Simulation summary

Task: estimate the r2SCAN meta-GGA result for an H atom (neighbours Ga at 1.69 Å (which has 4 O), Ga at 1.69 Å (3 O); nearest O at 2.52 and 2.60 Å) at an O vacancy holding one H (charge 0; as H on metal; the missing O was bonded to 3 Ga; nearest metals Ga at 1.7 Å, Ga at 2.0 Å, Ga at 2.2 Å, Ga at 3.0 Å and Ga at 3.4 Å) in amorphous Ga2O3 (remark: a learned potential made the glass; this form is never the stable one in HSE06).
Answer: s-orbital spin population in the atom's PAW sphere 0.029 electrons

Q: What does LAK on r2SCAN geometries give for a Zn atom (neighbours O at 1.88, 1.90 and 1.99 Å; nearest metal Zn at 2.75 Å; 2.03 Å from the defect) at an O vacancy (charge +1; the missing O was bonded to 2 In and 2 Zn; nearest metals In at 2.0 Å, Zn at 2.0 Å, In at 2.5 Å, Zn at 2.6 Å and Zn at 3.5 Å) in amorphous multicomponent oxide with In, Ga and Zn cations in a mole ratio of 1:1:2 (remark: a learned potential made the glass; this form is never the stable one in HSE06)?
A: The s-orbital spin population in the atom's PAW sphere is -0.005 electrons, the p-electron spin moment of the atom within its PAW sphere is 0.010 electrons and the n_d↑ − n_d↓ in the atom's PAW sphere is 0.023 electrons.

Q: What does r2SCAN meta-GGA give for an In atom (neighbours O at 2.10, 2.14, 2.16 and 2.17 Å; nearest metal Ga at 2.98 Å; 1.85 Å from the defect) at an O vacancy (charge +1; the missing O was bonded to 1 In and 2 Ga; nearest metals Ga at 1.7 Å, In at 1.8 Å, Ga at 2.8 Å, Zn at 3.3 Å and Ga at 3.4 Å) in amorphous multicomponent oxide with In, Ga and Zn cations in a mole ratio of 1:2:1 (remark: a learned potential made the glass; this form is never the stable one in HSE06)?
A: The s-orbital spin population in the atom's PAW sphere is 0.075 electrons, the p-electron spin moment of the atom within its PAW sphere is 0.059 electrons and the n_d↑ − n_d↓ in the atom's PAW sphere is 0.008 electrons.

Q: What does LAK on r2SCAN geometries give for an In atom (neighbours O at 2.10, 2.12, 2.13, 2.20, 2.21 and 2.60 Å; nearest metal Ga at 2.92 Å; 4.95 Å from the defect) at an O vacancy (charge +1; the missing O was bonded to 1 In, 1 Ga and 1 Zn; nearest metals Ga at 1.9 Å, Zn at 2.1 Å, Zn at 2.6 Å, In at 3.0 Å and Ga at 3.7 Å) in amorphous multicomponent oxide with In, Ga and Zn cations in a mole ratio of 2:1:2 (remark: a learned potential made the glass; this form is never the stable one in HSE06)?
A: The s-orbital spin population in the atom's PAW sphere is 0.003 electrons, the p-electron spin moment of the atom within its PAW sphere is 0.005 electrons and the n_d↑ − n_d↓ in the atom's PAW sphere is 0.002 electrons.